Q: What does r2SCAN molecular dynamics give for a primary O recoil in silicon(IV) oxide (α-quartz form, 0 K, 180-atom system, one knock-on event transferring 17.2 eV in the [1 -0.75 -0.25 0.2] direction to an atom with 2 bonded Si neighbours, aimed 66° away from one, initial line of flight missing the O site 3.0 Å ahead by 1.4 Å) (remark: may be off, as a trajectory didn't conserve energy well)?
A: The displacement of the primary knock-on atom from its lattice site at 3.14 fs is 0.45 angstrom, the displacement of the primary knock-on atom from its lattice site at 3.95 fs is 0.56 angstrom, the displacement of the primary knock-on atom from its lattice site at 5.58 fs is 0.78 angstrom, the displacement of the primary knock-on atom from its lattice site at 8.15 fs is 1.12 angstrom, the displacement of the primary knock-on atom from its lattice site at 13.05 fs is 1.66 angstrom and the displacement of the primary knock-on atom from its lattice site at 19.73 fs is 2.20 angstrom.